Crystal  Case  Theory  PL FWHM (300 K, hole capture, initial charge -1) [eV]
rhombohedral LaAlO3  Ru_La  DD-RSH-CAM  0.68